Calculated properties

formula; symmetry; system; method; remark; result
germanium (100) surface in the 2×1 reconstruction with one bromine atom at each end of every dimer; -; "etch step (*Ge)GeBr3 + HBr(g) → *GeH + GeBr4(g) (HBr breaking the last Ge-Ge back bond; once the site has reacted with 2 HBr), A_cell = 1.28 nm²"; RPBE//r2SCAN+rVV10; "not checked against measurements; includes the strain of a crowded layer"; adsorption energy E_ads before reaction (negative = exothermic) 0.07 eV
loss of one H atom from adsorbed SiH3I to the Co/Si-terminated CoSi2(110) surface, leaving SiH2I* and H*; -; -; rev-vdW-DF2; it probably has a faster way to split; "d_TS(Si-H), breaking bond 2.16 Å; imaginary frequency of the transition state (magnitude, rigid slab) 396 cm-1; q_ads(TS), net Bader charge -0.11 e; zero-point vibrational energy correction to the forward reaction barrier -0.05 eV"
gaseous Ru(Me-amd)(CO)2; -; name: dicarbonyl(N,N'-dimethylacetamidinato)ruthenium; binary-encounter-Bethe (BEB) theory on G0W0 levels//ωB97X-D3(BJ); not checked against measurements; "rate coefficient for ionization by electron impact (Maxwell–Boltzmann distribution, k_BT_e = 2 eV) 1.2e-15 m³/s; rate coefficient for ionization by electron impact (Maxwell–Boltzmann distribution, k_BT_e = 3 eV) 7.7e-15 m³/s; rate coefficient for ionization by electron impact (Maxwell–Boltzmann distribution, k_BT_e = 5 eV) 4.2e-14 m³/s; rate coefficient for ionization by electron impact (Maxwell–Boltzmann distribution, k_BT_e = 10 eV) 2e-13 m³/s"
ferroelectric LiNbO3; R3c; Ag on Li's site; DD-RSH-CAM; "a less sure level; less sure for a partly filled d or f shell"; "(+4/+3) charge transition level above the VBM 1.24 eV; (+4/+3) charge transition level below the CBM 4.96 eV; (+3/+2) charge transition level above the VBM 1.63 eV; (+3/+2) charge transition level below the CBM 4.56 eV"
HfZrO4; Pc; Al on Hf's site next to interstitial H, polar orthorhombic phase, Hf and Zr in alternate (001) planes, charge -1, spin 1/2, about C1 symmetry, nucleus: O with 2 Hf at 2.13 to 2.26 Å and 2 Zr at 2.15 to 2.21 Å, 2.21 Å from the atom with the most spin; r2SCAN on HSE06 geometries; "this charge is never the stable one; in a test radical the isotropic part was over 25% off the all-electron value"; "isotropic hyperfine parameter a for ¹⁷O -10.2 MHz; anisotropic part b of the ¹⁷O hyperfine interaction (A∥ = a_iso + 2b) -4.88 MHz"
hydroxylated anatase TiO2(001), with 4.7 terminal OH per nm²; -; "reaction O-Ti(NMe2)3* + OH → O-Ti(NMe2)2(OH)* + NMe2 (ligand's substitution by a radical; following O-H* + Ti(NMe2)4 → O-Ti(NMe2)3* + HNMe2; the grafted Ti is bonded to one O of the surface), 1.28 nm² cell"; HSE06-D3(BJ)//r2SCAN+rVV10; "not checked against measurements; the starting surface has a lower form"; ΔE_rxn from the separated reactants to the separated products -1.56 eV
tungsten (W); Im-3m; Ca impurity; optB86b-vdW on r2SCAN geometries; the same calculation in r2SCAN missed its lab check on differences between solutes; activation energy for vacancy-mediated diffusion at equilibrium, referenced to the most stable site 4.70 eV
the gas-phase protolysis TiCpCl3 + HI → TiCl3I + CpH; -; -; PBE0-D3(BJ)//ωB97X-D3(BJ); the same calculation in ωB97M-V missed its lab check on activation energies; Δ‡H at 298 K (singlet PES, referenced to separated reactants) 131.9 kJ mol⁻¹
Si dangling bond (backed by two Si and one Ge) with added OH near the interface of SiO2 on Si0.5Ge0.5(001) strained to Si; -; located in Si0.5Ge0.5, interface 2 at a distance of 0.8 Å; r2SCAN; "one site in one model; shallow levels aren't counted; a lower structure may be missing; its depth differs with its charge"; charge state with the lowest formation energy at every Fermi level in the Si0.5Ge0.5 gap 0.00 e
bare monoclinic ZrO2(-111); -; "etch step *ZrCl + *O + HCl(g) → *ZrCl-Cl + *O-H, where Cl is shared with Zr (HCl splitting its H-Cl bond; once the site has reacted with 1 HCl), 1.33 nm² cell"; rev-vdW-DF2//r2SCAN+rVV10; not checked against measurements; reaction energy from the separated reactants to the product -0.63 eV
Mg at the Σ3 (111)[1-10] symmetric tilt grain boundary in fcc Ir; -; one solute atom per 0.77 nm²; r2SCAN; only its sign was checked against measurements; "change in ideal work of separation per segregant atom, Rice-Wang thermodynamic model, segregant at its most favourable site on either fracture surface (negative if embrittling) -0.52 eV; ΔW_sep (solute at its lowest-energy fracture-surface site) -0.11 J/m²"
layered hexagonal (held flat) AlN with Mg on 12.5% of the cation sites and Hf on 12.5% of the cation sites, with the dopants filling whole columns along c; -; variable-cell relaxation to zero stress, Al36Mg6Hf6N48 supercell; LDA; not checked against measurements; "lattice parameter a 3.350 Å; lattice constant c 4.249 Å"
non-crystalline Ga-Zn oxide of metal composition Ga:Zn = 1:2; -; Ga atom (bonded to 4 O at 1.85 to 1.89 Å), non-defective cell, melt-quench realization 7; LAK on r2SCAN geometries; "such values missed their lab check; a learned potential made the glass; the sign means little, as η is near 1"; ⁷¹Ga quadrupolar coupling constant C_Q -10.5 MHz
a-In–Ga–Zn–O with cation ratio In:Ga:Zn = 2:3:1; -; "O atom (bonded to 2 In and 1 Ga; to 1 In and 2 Ga without the defect; 3.22 Å from the defect) at an O vacancy (charge 0; the missing O was bonded to 2 In and 1 Ga; nearest metals Ga at 1.5 Å, In at 2.4 Å, In at 2.5 Å, Zn at 2.9 Å and Ga at 2.9 Å)"; LAK on r2SCAN geometries; "such values missed their lab check; a learned potential made the glass"; ¹⁷O NMR quadrupolar coupling parameter C_Q 4.98 MHz
hydroxylated monoclinic HfO2(001), with 7.6 bridging OH per nm²; -; reaction O-H* + Zr(NMe2)4 → O-Zr(NMe2)3* + HNMe2 (first ligand exchange), A_cell = 1.06 nm²; r2SCAN+rVV10; "not checked against measurements; crowded by its periodic images"; adsorption energy E_ads of the reactant (negative = exothermic) -2.52 eV
OsAl; Pm-3m; free-standing 0.48 nm diameter [100] nanowire, 4 atoms per repeat, as Al2Os2; PBEsol on rescaled r2SCAN geometries; not checked against measurements; "E − E_bulk per atom at 0 K 2.217 eV per atom; excess energy normalized by the nominal surface area at 0 K 3.16 J/m²"
4H-silicon carbide; P63mc; carbon–magnesium defect pair (C_i–Mg_Si), 4H polytype, charge +1, spin 1/2, on the quasi-cubic site of Si, about Cs symmetry, nucleus: C with 4 Si at 1.88 to 1.89 Å, 4.14 Å from the atom with the most spin; HSE06; -; "A_iso(¹³C) 20.1 MHz; dipolar ¹³C hyperfine coupling constant T (A∥ = a_iso + 2T) 3.36 MHz; net spin within the atom's Voronoi cell 0.032 electrons; s-orbital spin population in the atom's PAW sphere 0.003 electrons; spin-up minus spin-down p occupation in the atom's PAW sphere 0.018 electrons"
zinc substituting for hafnium near the interface of amorphous HfO2 on amorphous InGaZn4O7; -; d = 2.5 Å from interface 1 into a-HfO2, local coordination 7 × O; HSE06; "one site in one model; a metastable level; involves a charge at which the stack's own anions bond to each other; not converged with the cell's size; this method missed its lab check; includes rebonding"; configuration coordinate displacement ΔQ for the +2/+1 transition 22.3 amu^½ Å
non-crystalline Ga-Zn oxide of metal composition Ga:Zn = 1:1; -; "O atom (bonded to 1 Ga and 3 Zn; 2.58 Å from the defect) at interstitial H (charge -1; as a hydroxyl; nearest metals Zn at 2.4 Å, Zn at 2.5 Å, Ga at 2.6 Å, Ga at 2.8 Å and Zn at 3.0 Å)"; HSE06 on r2SCAN geometries; "such values missed their lab check; a learned potential made the glass; metals trap two of the electrons; includes a lasting rearrangement of the glass; the sign means little, as η is near 1"; ¹⁷O NMR quadrupolar coupling parameter C_Q -3.71 MHz
cubic Y2O3; Ia-3; Ca on Y's site next to a vacancy of O, in its lowest form at each charge; r2SCAN; not checked against measurements; relaxation volume of the defect with charge 0 2.3 Å3
subsurface interstitial F under the Al-terminated NiAl(100) surface; -; 1.5 F atoms/nm², most stable site up to 2.15 Å deep; rev-vdW-DF2; -; "frequency ν of the softest of the three localized F modes with the host held fixed 173 cm-1; vibrational wavenumber of F in the frozen host (intermediate mode of three) 269 cm-1; F vibrational frequency (highest of three modes, frozen lattice) 340 cm-1"
amorphous-phase InGaZnO4; -; "O atom (bonded to 1 In and 3 Zn; 3.02 Å from the defect) at interstitial H (charge +1; as a hydroxyl; nearest metals Zn at 2.6 Å, In at 2.6 Å, Ga at 2.6 Å, In at 2.7 Å and Zn at 2.8 Å)"; r2SCAN; "not checked against measurements; a learned potential made the glass; includes a lasting rearrangement of the glass; without the cell's charged background, about 0.2 eV higher per unit of positive charge; with the core hole its sign may differ"; "initial-state O 1s core-level binding energy shift relative to the O average in the defect-free film 0.12 eV; O 1s BE shift (initial state only, same atom, defective minus pristine) 0.44 eV"
zinc-blende SiGe; F-43m; Zn on Si's site, an ordered alloy, charge -1, spin 1/2, about Cs symmetry, nucleus: Si with 4 Ge at 2.40 to 2.41 Å, 6.08 Å from the atom with the most spin; PBEsol on HSE06 geometries; probably depends on the cell's size; net spin within the atom's Voronoi cell 0.020 electrons
the reaction Ru(EtCp)(dmpd)* → Ru(dmpd)* + (EtCp)* on Ru(10-15) precovered with 11.8 H per nm²; -; 1.69 nm² cell, dmpd: 2,4-dimethylpentadienyl; harmonic transition-state theory on rev-vdW-DF2; "this method missed its lab check on clean surfaces' barriers; the barrier may be far too high, as the path may not begin at the reactant's lowest pose; DFT didn't follow the whole path; may be too fast, as any rise to the separated fragments isn't counted"; "log10 k_fwd (s⁻¹) at 200 °C -4.2; log10 k_fwd (s⁻¹) at 300 °C -1.2; log10 k_fwd (s⁻¹) at 400 °C 1.0; log10 of the reactive sticking coefficient at 300 °C, neglecting site blocking by the layer 0.0"
the aqueous cleavage of the Si-P bond of Si(OH)3-PH2 (a cluster model of phosphorus-doped silicon) by F⁻; -; 3 further explicit waters, etchant at 1 mol/L, associative path; ωB97M-V/C-PCM//B3LYP-D4; this method missed its lab check; relative Gibbs energy of the post-reaction complex (25 °C, separated reactants as zero) -58.1 kJ mol⁻¹
amorphous porous organosilicate (SiCOH) with a 2:3 molar ratio of methyl groups to silicon (Si27C18O45H54 structural model); -; reaction Si-O + CH3OH → Si-OCH3 + H-O of one molecule with one Si-O bond, for one 1.64 Å Si–O bond selected for low transition-state energy, attacked Si coordinated by 3 O and 1 C, leaving O by 2 Si, Si–O–Si angle 128°; r2SCAN+rVV10; the glass is a bond-switching model; "ΔE_ZPE (free gas + empty glass → pre-reactive complex) 0.04 eV; zero-point correction to E_TS, with the free gas and the empty glass as reference -0.03 eV; ZPE correction to the reaction energy (from the gas-phase molecule and pristine glass) 0.05 eV"
amorphous In-Ga-Zn oxide (In:Ga:Zn = 5:1:6); -; "Zn atom (bonded to 4 O; to 5 O without the defect; 2.78 Å from the defect) at an O vacancy holding one H (charge -1; as H on metal; the missing O was bonded to 3 In and 1 Zn; nearest metals Zn at 1.7 Å, In at 1.9 Å, In at 2.7 Å, Zn at 3.1 Å and In at 3.2 Å)"; r2SCAN; "such values missed their lab check; a learned potential made the glass; metals trap two of the electrons, and in HSE06 such forms are almost never as stable as charge +1"; "C_Q(⁶⁷Zn) 49.1 MHz; electric-field-gradient (EFG) asymmetry η 0.68"
the gas-phase oxidative addition Ru(CH2CHCHCH2)(CO)2 + GeH4 → RuH(CH2CHCHCH2)(GeH3)(CO)2; -; -; ωB97M-V//ωB97X-D3(BJ); "this method missed its lab check on transition metals' reaction enthalpies; a species has a lower, rearranged form"; "ΔH_r(T = 298 K) -111.7 kJ mol⁻¹; Δ_rG(100 °C, 1 bar) -53.4 kJ mol⁻¹; Δ_rG(200 °C, 1 bar) -37.6 kJ mol⁻¹; Δ_rG(300 °C, 1 bar) -21.9 kJ mol⁻¹; Δ_rG(400 °C, 1 bar) -6.4 kJ mol⁻¹"
N dangling bond (backed by two Si) near the interface of Si3N4 on Si(001); -; 0.0 Å into the Si from interface 2, total charge -1, reaction: N-H + H in a bond of the channel → bare N + H2; HSE06 + transition-state theory with a kT/h prefactor; "one path at one site in one model; the bonds that change differ from those named; not checked against measurements"; "decadic logarithm of the forward rate constant in 1/s, corrected for zero-point energy, at 125 °C -2.0; decadic logarithm of the forward rate constant in 1/s, corrected for zero-point energy, at 400 °C 4.3"
a 6-atom Ru cluster on bare monoclinic WO3(001); -; lowest form found, unreacted with the surface; rev-vdW-DF2; the same calculation in r2SCAN+rVV10 missed its lab check; "E_b/n relative to isolated adatoms (positive = attractive) 1.56 eV; formation energy per atom relative to the bulk metal 2.00 eV; average binding energy per atom of the supported cluster, free-atom reference (positive = bound) 5.16 eV; binding energy relative to separate adsorbed clusters of 4 and 2 atoms (positive if bound) 2.71 eV; binding energy relative to separate adsorbed clusters of 3 and 3 atoms (positive if bound) 4.85 eV"
amorphous HfO2 on single-layer WS2; -; "O atom (bonded to 2 Hf at 1.89 to 2.07 Å with an angle of 144°; 0.0 Å from the defect's centre; 2.0 Å into the amorphous HfO2 from the interface) at an O dangling bond (backed by one Hf) (charge -1; 2.0 Å into the amorphous HfO2 from the interface) in a stack"; PBEsol ΔSCF on HSE06+D3(BJ) geometries; "atoms' shifts narrowly missed their lab check; one small model of the interface"; "O 1s binding energy shift relative to the average inside the defect-free amorphous HfO2 -1.34 eV; initial-state contribution to the O 1s core-level shift relative to the mean line position inside defect-free amorphous HfO2 -1.25 eV; O 1s CLS, screening part (ref. mean line inside defect-free a-HfO2) -0.09 eV"
Ti-doped m-Hf0.5Zr0.5O2 (P21/c), 12.5 cat% Ti; -; polar-phase (001) in-plane lattice, ε_∥ = +2%, this phase in its lowest-energy epitaxial orientation, single quasirandom Hf14Zr14Ti4O64 supercell; r2SCAN+rVV10; not checked against measurements; relative energy with respect to the ferroelectric Pca2_1 film -65.9 meV per formula unit